Task: estimate the HSE06 hybrid DFT result for silicon-site cobalt (Co_{Si}) in 4H-CSi (P6_3mc, No. 186) (on the 2b site with 4 C neighbours at a mean 1.89 Å).
Answer: distance from the Co atom to its nearest neighbour, C (charge +1) 1.86 Å, displacement of the Co atom from the lattice site (charge +1) 0.02 Å, distance from the Co atom to its nearest neighbour, C (charge 0) 1.92 Å, displacement of the Co atom from the lattice site (charge 0) 0.03 Å, distance from the Co atom to its nearest neighbour, C (charge -1) 1.98 Å and displacement of the Co atom from the lattice site (charge -1) 0.00 Å